Simulation summary

compound & symmetry & functional & result \\
\hline
RaCdTlH & P4/nmm & rev-vdW-DF2 & density 8.30 g/cm³; decomposition energy (negative if stable) 39 meV per atom; electronic density of states at the Fermi level N(EF) 0.49 per eV per atom \\
Zn2P2Se6 & P-31m & rev-vdW-DF2 & density 4.82 g/cm³; decomposition energy (negative if stable) 14 meV per atom \\